Simulation summary

Al3VZr2 (01-12) surface (space group #166) by PBEsol => surface energy per unit area 2.09 J/m2
Ca3Al2N4 (space group C2/c), (100) surface by r2SCAN+rVV10 (remark: may be polar) => surface energy per unit area 1.84 J/m2
RhSbAs (100) surface (space group #14) by r2SCAN => surface energy per unit area 1.07 J/m2
Co3Ga2 (space group P4/mmm), (105) surface by r2SCAN => surface energy per unit area 1.71 J/m2
CdEu3O (211) surface (space group #221) by r2SCAN => surface energy per unit area 0.72 J/m2
HgCd2S3 (space group Cc), (13-3) surface by r2SCAN+rVV10 => surface energy per unit area 0.51 J/m2
β-Ti4Bi2O11 (110) surface by r2SCAN => surface energy per unit area 0.65 J/m2
Lu12Sb3AsO28 (space group C2/m), (100) surface by r2SCAN => surface energy per unit area 1.34 J/m2
YAu3N20O56 (100) surface (space group #2) by r2SCAN+rVV10 => surface energy per unit area 0.30 J/m2
ScAgSe2 (01-12) surface (space group #156) by r2SCAN+rVV10 => surface energy per unit area 0.52 J/m2
ZnRb2GeTe4 (100) surface (space group #121) by r2SCAN => surface energy per unit area 0.22 J/m2
Sc3FeGe3 (space group C2/m), (20-1) surface by r2SCAN => surface energy per unit area 1.07 J/m2
HfNi2Ge (112) surface (space group #63), no spin by r2SCAN => surface energy per unit area 1.74 J/m2
BaGd2ZnO5 (space group Pnma), (210) surface by r2SCAN => surface energy per unit area 1.14 J/m2
Al2CuS4 (110) surface (space group #227) by r2SCAN => surface energy per unit area 0.53 J/m2
Nb7B6C3 (010) surface (space group #65) by r2SCAN => surface energy per unit area 1.93 J/m2
NdLuO3 (space group Pnma), (121) surface by r2SCAN => surface energy per unit area 1.26 J/m2
Hf6Zr3O (space group Cmc21), (021) surface by r2SCAN => surface energy per unit area 2.01 J/m2
Zn5Rh8B4 (110) surface (space group #65) by r2SCAN => surface energy per unit area 1.86 J/m2
Al3AuNb2 (10-13) surface (space group #194) by r2SCAN => surface energy per unit area 2.13 J/m2
Sc3IrC4 (space group C2/m), (110) surface by r2SCAN => surface energy per unit area 1.60 J/m2
CaZnF4 (space group I41/a), (112) surface by r2SCAN => surface energy per unit area 0.62 J/m2
AlLa2Ge2 (011) surface (space group #71) by r2SCAN+rVV10 => surface energy per unit area 1.07 J/m2
Mg2Ge2As3P (space group C2), (101) surface by r2SCAN+rVV10 => surface energy per unit area 0.84 J/m2
NiMoP2 (10-14) surface (space group #194), no spin by r2SCAN => surface energy per unit area 1.61 J/m2
Zr4PtAl (space group I422), (111) surface by r2SCAN => surface energy per unit area 1.85 J/m2
SnRhMg3 (011) surface (space group #63) by r2SCAN => surface energy per unit area 0.98 J/m2
BiSnZnSb (10-14) surface (space group #160) by r2SCAN+rVV10 => surface energy per unit area 0.55 J/m2
Zr2Hf5N2 (010) surface (space group #12) by PBEsol => surface energy per unit area 1.77 J/m2
Ta4GeB (112) surface (space group #124) by r2SCAN => surface energy per unit area 2.87 J/m2
MoW7Rh16O48 (010) surface (space group #69) by r2SCAN => surface energy per unit area 1.33 J/m2
Ca2AuN (space group Cmcm), (011) surface by r2SCAN => surface energy per unit area 0.78 J/m2